At the PBE level, K4BiSbO5 (Amm2) shows a ρ of 3.727 g/cm^3, a mean nearest-neighbour distance of 2.292 angstrom, an a of 6.509 angstrom, a b of 4.120 angstrom, a cell length c of 18.85 angstrom and a mean interatomic distance between antimony and its 2 nearest neighbouring atoms of 1.931 angstrom. According to r2SCAN, C7Ge3Si2 (Cm) has a ρ of 4.280 g/cm^3, a mean nearest-neighbour distance of 1.732 angstrom, an a of 13.15 angstrom, a b of 2.833 angstrom, a cell length c of 7.599 angstrom and a conventional unit cell angle β of 101.1 degrees. According to PBE, Co4CuFe3Mn4Ni4 (I4mm) has a ρ of 8.075 g/cm^3, a mean nearest-neighbour distance of 2.453 angstrom, an a of 5.778 angstrom, a cell length c of 11.35 angstrom, a mean interatomic distance between iron and its 8 nearest neighbouring atoms of 2.458 angstrom and a mean interatomic distance between copper and its 8 nearest neighbouring atoms of 2.509 angstrom. At the PBE level, Co4AlSiO8 (F-43m) shows a ρ of 5.017 g/cm^3, a mean nearest-neighbour distance of 1.811 angstrom, an a of 8.215 angstrom, a mean interatomic distance between aluminum and its 4 nearest neighbouring atoms of 1.778 angstrom and a mean interatomic distance between silicon and its 4 nearest neighbouring atoms of 1.676 angstrom. At the PBE level, SnGe2O6 (C2) shows a ρ of 3.082 g/cm^3, a mean nearest-neighbour distance of 1.794 angstrom, a b of 9.370 angstrom, a cell length c of 5.666 angstrom, a conventional unit cell angle β of 97.78 degrees and a mean interatomic distance between tin and its 4 nearest neighbouring atoms of 1.957 angstrom. At the PBE level, GeO4Si (P63) shows a ρ of 2.679 g/cm^3, a mean nearest-neighbour distance of 1.645 angstrom, an a of 5.133 angstrom, a cell length c of 8.949 angstrom, a mean interatomic distance between silicon and its 4 nearest neighbouring atoms of 1.630 angstrom and a mean interatomic distance between germanium and its 4 nearest neighbouring atoms of 1.748 angstrom. According to PBE, A15 GaNb3 has a ρ of 8.350 g/cm^3, a mean nearest-neighbour distance of 2.664 angstrom, an a of 5.175 angstrom and a mean interatomic distance between niobium and its 14 nearest neighbouring atoms of 3.007 angstrom. In the lab, it shows a = 5.171 Å (A15). At the PBE level, Mg6SSe2Te3 (P-62m) shows a ρ of 4.272 g/cm^3, a mean nearest-neighbour distance of 2.791 angstrom, an a of 6.957 angstrom, a cell length c of 6.666 angstrom, a mean interatomic distance between sulfur and its 6 nearest neighbouring atoms of 2.736 angstrom and a mean interatomic distance between selenium and its 6 nearest neighbouring atoms of 2.831 angstrom. According to PBE, Fe2GaNNi (P4/mmm) has a ρ of 7.720 g/cm^3, a mean nearest-neighbour distance of 2.051 angstrom, a mean interatomic distance between iron and its 2 nearest neighbouring atoms of 1.890 angstrom and a mean interatomic distance between nickel and its 2 nearest neighbouring atoms of 1.913 angstrom. According to PBEsol, ScInAlGaO6 (R3) has a ρ of 5.609 g/cm^3, a mean nearest-neighbour distance of 1.948 angstrom, an a of 5.167 angstrom, a cell length c of 13.54 angstrom, a mean interatomic distance between aluminum and its 6 nearest neighbouring atoms of 1.940 angstrom and a mean interatomic distance between gallium and its 6 nearest neighbouring atoms of 2.016 angstrom. According to rev-vdW-DF2, AlN (P-6m2) has a ρ of 2.864 g/cm^3, a mean nearest-neighbour distance of 1.819 angstrom and a mean interatomic distance between aluminum and its 3 nearest neighbouring atoms of 1.819 angstrom. Experimentally, AlN (2H, P63mc) has a density of 3.26 g/cm³. At the PBE level, CdLi4P4Zn3 (P-43m) shows a ρ of 3.822 g/cm^3, a mean nearest-neighbour distance of 2.504 angstrom, an a of 5.848 angstrom, a mean interatomic distance between zinc and its 4 nearest neighbouring atoms of 2.505 angstrom and a mean interatomic distance between cadmium and its 4 nearest neighbouring atoms of 2.618 angstrom. At the PBE level, CdCl6Cs2Hg (Fm-3m) shows a ρ of 4.255 g/cm^3, a mean nearest-neighbour distance of 2.891 angstrom, an a of 10.73 angstrom, a mean interatomic distance between cadmium and its 6 nearest neighbouring atoms of 2.659 angstrom and a mean interatomic distance between mercury and its 6 nearest neighbouring atoms of 2.706 angstrom. At the PBE level, HfO8TiV2 (Pm) shows a ρ of 3.662 g/cm^3, a mean nearest-neighbour distance of 1.844 angstrom, an a of 5.969 angstrom, a b of 3.852 angstrom, a cell length c of 8.997 angstrom and a conventional unit cell angle β of 90.48 degrees. According to PBE, Al2GaInO6 (Cm) has a ρ of 4.924 g/cm^3, a mean nearest-neighbour distance of 1.840 angstrom, an a of 12.62 angstrom, a b of 3.110 angstrom, a cell length c of 5.885 angstrom and a conventional unit cell angle β of 102.4 degrees. According to LDA, As3Li4PZn4 (P-43m) has a ρ of 4.761 g/cm^3, a mean nearest-neighbour distance of 2.466 angstrom, an a of 5.750 angstrom, a mean interatomic distance between phosphorus and its 8 nearest neighbouring atoms of 2.457 angstrom and a mean interatomic distance between arsenic and its 8 nearest neighbouring atoms of 2.501 angstrom.